DFT results

r²SCAN on HSE06 geometries gives an Al-on-Si substitution next to a B-on-C substitution (Al_Si–B_C) in 4H-SiC (P6₃mc) (4H polytype, charge -1, spin 1/2, on the hexagonal site of Si and the quasi-cubic site of C, about Cs symmetry, nucleus: C with 4 Si at 1.87 to 1.91 Å, 2.98 Å from the atom with the most spin, mean of 2 alike) (remark: in a test radical the isotropic part was over 25% off the all-electron value) an isotropic ¹³C hyperfine coupling a of 20.6 MHz and an axial ¹³C hyperfine coupling b (A∥ = a + 2b) of 5.84 MHz.